DFT results

Formula; Symmetry; Case; Method; Remark; Log10 of the vacancies per host atom needed to trap half of the O (100 °C); Log10 of the vacancies per host atom needed to trap half of the O (400 °C); Log10 of the vacancies per host atom needed to trap half of the O (800 °C)
W (tungsten); Im-3m; bound vacancy–oxygen pair; PBEsol on rescaled r2SCAN geometries; not checked against measurements; -43.6; -24.4; -15.5
AuAl2; Fm-3m; O trapped at a vacancy of Al; r2SCAN+rVV10 on rescaled r2SCAN geometries; not checked against measurements; -14.3; -8.0; -5.0